Calculations on Ba2TiOF6 (Cc) (+3% strain applied along the [010] axis) with PET-OMat-S (machine-learned potential) yield a strain energy Es of 2.385 meV atom⁻¹ and a longitudinal stress in uniaxial tension (+) or compression (−) of 1.534 GPa.
With PET-OMAD-S (machine-learned potential), we obtain for ordered Ta0.5Nb0.5N (Imm2) (-3% (100) biaxial strain, out-of-plane dimension fixed) a strain energy Es of 50.62 meV atom⁻¹ and a mean in-plane stress σ∥ (positive = tensile) of -27.43 GPa.
Calculations on cubic perovskite CaNbO3 (Pm-3m) with MACE-MPA-0 (machine-learned potential) (remark: without LO-TO splitting) yield a highest phonon wavenumber at q = 0 (without LO–TO splitting) of 586 cm⁻¹.
With DFT-LDA, we obtain for BaSrHf2O6 (Amm2) a unit-cell edge length a of 8.179 Å, a lattice parameter b of 5.784 Å, a c-axis length of 5.784 Å, a theoretical density of 8.228 g cm⁻³, an average nearest-neighbor distance ⟨dNN⟩ of 2.205 Å and a smallest first-neighbour distance of strontium of 2.851 Å.
Calculations on dreyerite (BVO) (9 GPa) with GGA-PBEsol yield a calculated smallest valence-to-conduction band gap at the same k-point of 2.155 eV.
Calculations on ordered WSnS1.5Se2.5 (P3m1) with DFT-LDA yield a near-Fermi-level density of states (DOS, window half-width ≈ 0.4 eV) of 0.222 states/eV per atom.
With MACE-MPA-0 (machine-learned potential), we obtain for Al6N5P (Cm) (remark: without LO-TO splitting) a highest phonon wavenumber at q = 0 (without LO–TO splitting) of 755 cm⁻¹.
Calculations on Au2PbSnO4 (P-3m1) (10 GPa) with GGA-PBE yield a volume of 15.8 Å^3/atom.